Simulation summary

PBE0@PBE run on Al4TeSe2S, sheet, +4% uniaxial strain in its plane, at right angles to a shortest lattice vector (remark: doubtful) finished: electron affinity = 3.34 eV
DFT (PBEsol) run on GaTe, 2D sheet, +1.5% biaxial strain in its plane finished: electron affinity = 3.88 eV
SCAN run on TiHfS2Se2, sheet finished: electron affinity = 5.71 eV
DFT (PBEsol) run on CrMoO6, 2D sheet, -0.5% biaxial strain in its plane (remark: doubtful) finished: electron affinity = 7.40 eV
revPBE run on PbSnO2, 2D sheet, +1.5% uniaxial strain along a shortest lattice vector, other dimensions held (remark: doubtful) finished: electron affinity = 3.06 eV
HSE06@PBE run on ordered W0.5Mo0.5S2, 2D sheet finished: electron affinity = 3.60 eV
DFT (PBEsol) run on MoW3Se6Te2, 2D sheet (remark: doubtful) finished: electron affinity = 3.46 eV
DFT (PBE) run on BiInBr6, 2D sheet, +4.8% biaxial strain in its plane finished: electron affinity = 4.27 eV
PBE0@PBE run on Mo3S4Te2, 2D sheet, -1.6% uniaxial strain along a shortest lattice vector (remark: doubtful) finished: electron affinity = 2.69 eV
DFT (PBEsol) run on ZrTe2O8, sheet finished: electron affinity = 6.29 eV
HSE06 hybrid DFT run on VReS4, 2D sheet, +4.5% uniaxial strain along a shortest lattice vector finished: electron affinity = 4.75 eV
WC run on BiAsTa2O4S4, sheet, on the lattice of BiPTa2O4S4 (remark: doubtful) finished: electron affinity = 4.08 eV